Simulation summary

* SrLaGa2 [P2_1/m], (010)-oriented surface, d_slab = 4.3 Å: PBEsol (remark: doubtful) electronic density of states near the Fermi level (within about 0.2 eV) 0.943 states/eV per atom
* Cr2As [P4/nmm], (001)-oriented surface, d_slab = 18.7 Å: r2SCAN electronic density of states near the Fermi level (within about 0.2 eV) 0.957 states/eV per atom, spin polarisation in the vicinity of the Fermi level 56.54 %, maximum spin magnetic moment on a single atom 3.875 Bohr magnetons
* NbPt8 [I4/mmm]: HSE06 electronic density of states near the Fermi level (within about 0.2 eV) 0.673 states/eV per atom
* LaNb2Al4 [I4/mmm], (100)-oriented surface, d_slab = 14.0 Å: r2SCAN electronic density of states near the Fermi level (within about 0.2 eV) 0.656 states/eV per atom
* Cd4HgO5 [I4/m], (001) surface, 7.1 Å film: PBEsol+D3(BJ) (remark: doubtful: the average over energy may be far from the value at the Fermi level itself, and can even change the other way) electronic density of states near the Fermi level (within about 0.2 eV) 0.274 states/eV per atom
* SrLa2 [P-3m1], (10-11)-oriented surface, d_slab = 12.4 Å: HSE06 electronic density of states near the Fermi level (within about 0.2 eV) 1.307 states/eV per atom
* Fe2Co [P-3m1], (10-10)-oriented surface, d_slab = 3.4 Å: r2SCAN (remark: doubtful) electronic density of states near the Fermi level (within about 0.2 eV) 0.714 states/eV per atom, spin polarisation in the vicinity of the Fermi level -58.48 %, maximum spin magnetic moment on a single atom 3.142 Bohr magnetons
* Pt2In3 [P-3m1]: LDA electronic density of states near the Fermi level (within about 0.2 eV) 0.251 states/eV per atom
* SrMgPt2Si2 [P-3m1], (11-20)-oriented surface, d_slab = 8.5 Å: PBEsol (remark: doubtful) electronic density of states near the Fermi level (within about 0.2 eV) 0.269 states/eV per atom
* PtNiAl3 [P3m1]: PBEsol electronic density of states near the Fermi level (within about 0.2 eV) 0.209 states/eV per atom
* MgTiIrPt [I-4m2], (100) surface, 6.2 Å film: rMS-RPBEl electronic density of states near the Fermi level (within about 0.2 eV) 0.696 states/eV per atom
* MgPdGa, (10-10) film, about 8 Å thick (on the ordered crystal's own axes): HISS electronic density of states near the Fermi level (within about 0.2 eV) 0.281 states/eV per atom